Simulation summary

| Crystal | Symmetry | Functional | E_f [eV atom⁻¹] |
|---|---|---|---|
| Cs3AuCl2 | I4/mmm | MACE-MPA-0 (machine-learned potential) | -1.5 |